We ran r2SCAN meta-GGA on La<sub>4</sub>O<sub>4</sub>S<sub>3</sub> (Amm2, no. 38) and found that its m<sub>h</sub>* along b is 0.84 m_e, its c-axis hole mass m<sub>h</sub>,c is 4.4 m_e and its hole effective mass along a is 4.6 m_e. When Pt<sub>2</sub>La<sub>3</sub>Ge<sub>3</sub> (Cmcm, no. 63) is calculated with r2SCAN meta-GGA, the unscreened Drude plasma energy is 2.19 eV, the smallest eigenvalue of the unscreened plasma frequency tensor is 1.10 eV, the energy of the lowest plasmon mode is 13.80 eV, the solar absorptance α<sub>s</sub> (opaque) is 52 %, the T<sub>vis</sub> of a 10 nm film is 33 % and the spectral width of the hyperbolic regime is 0.00 eV. We ran r2SCAN meta-GGA on Pd<sub>3</sub>Ti<sub>3</sub>GeSi<sub>2</sub> (P-62m, no. 189) and found that its distance between the nearest palladium and silicon atoms is 2.40 Å, its distance between the nearest palladium and germanium atoms is 2.54 Å and its distance between the nearest titanium and germanium atoms is 2.69 Å. When Rb3HoSb2Te6 (C2/m) is calculated with r²SCAN+rVV10, the energy spacing of the two uppermost valence bands is 0.22 eV.